Simulation summary

1. MnFeCo₃PtNi₂ (#10): vdW-DF-cx (remark: doubtful: it includes the strain energy of another functional's geometry) Fe₂Co₃PtNi₂–Mn₂Co₃PtNi₂ mixing energy (Cmmm endmembers as reference) 5.038 meV/atom